## (0001) surface of α-quartz (SiO₂) with 9.7 geminal silanol groups per nm², C atom (in C12H31N4W; bonded to 3 H and N; C-N 1.45 Å; one of 2 alike) of reacted W(NtBu)2(NMe2)2 (turned into C12H31N4W (with H from the slab, on O)), surface coverage 0.70 nm⁻²
HSE06 ΔSCF on r²SCAN+rVV10 geometries results
remark: its lab check passed, but had no case like this; other products may be lower
carbon 1s ionisation energy referred to the adsorbate-free surface's vacuum level after calibration against a single measured line: 290.59 eV